Formula	Space group	Method	Result
Tl₂NiGeO₆	C2/m	r2SCAN+U	sizes of spin moments (with spin-orbit coupling, Ni) 1.70 μB
BeGa₂S₄	I4̄	r2SCAN shifted to the HSE06 gap	onset of direct absorption at 1 per μm 3.92 eV; calculated onset above band gap 0.04 eV; onset of direct absorption at 10 per μm 4.50 eV; direct absorption at 589 nm 0.00 per μm; efficiency of an ideal solar cell 0.5 μm thick by direct absorption 0.1 %